According to DFT (PBEsol), CaGaO (space group P4/nmm) (remark: doubtful) has a N(E) within ~0.2 eV of EF of 0.169 states/eV per atom. At the PBE+SOC level, L12 NbRh₃ (on the lattice of HfRh3) shows a N(E) within ~0.2 eV of EF of 0.640 states/eV per atom and an average Fermi velocity of 4.750 10⁵ m/s. At the optB86b-vdW level, PdAgSn₂ (space group P3̄m1) shows a N(E) within ~0.2 eV of EF of 0.365 states/eV per atom and an average Fermi velocity of 9.748 10⁵ m/s. At the DFT (PBE) level, Ni₃Pd (space group P6₃/mmc) shows a N(E) within ~0.2 eV of EF of 1.926 states/eV per atom, a spin polarization P close to the Fermi level of -83.09 % and a largest local magnetic moment (spin contribution) of 0.725 μB. According to DFT (r2SCAN), NiCuGa (space group P3m1) (on the lattice of NiCuAl) has a N(E) within ~0.2 eV of EF of 0.529 states/eV per atom, an average Fermi velocity of 5.057 10⁵ m/s, a ħω_p (directional average) of 6.022 eV, a ħω_p,ab of 5.648 eV, a Drude plasma energy ħω_p along the c axis of 6.709 eV and a directionally averaged resistivity–mean free path product of 8.486 10⁻¹⁶ Ω m². At the DFT (LDA) level, LiAlGe (space group F4̄3m) shows a N(E) within ~0.2 eV of EF of 0.030 states/eV per atom. At the DFT (r2SCAN) level, α-bismuth (remark: doubtful) shows a N(E) within ~0.2 eV of EF of 0.064 states/eV per atom. At the WC level, Al3P2Sb (space group P3m1) (on the lattice of Al3P2As) shows a N(E) within ~0.2 eV of EF of 0.070 states/eV per atom.